Within HSE06@PBE, ordered Cd₀.₅Zn₀.₅Se₀.₇₅Te₀.₂₅ (Cm, monoclinic) is found to have a calculated bandgap energy of 1.10 eV.
Within DFT-PBE, Pt₂Hg₂O₇ (Fd3̄m, cubic) (-1% [001] uniaxial strain) is found to have a calculated bandgap energy of 0.00 eV.